Computed values

double perovskite Ba2InSbO6; G₀W₀@r2SCAN; theoretical excess of the least direct gap over the band gap by G0W0, before the exciton 0.00 eV
PbSb2O6-type SrSb2O6 (space group P-31m); G₀W₀@r2SCAN; theoretical excess of the least direct gap over the band gap by G0W0, before the exciton 0.27 eV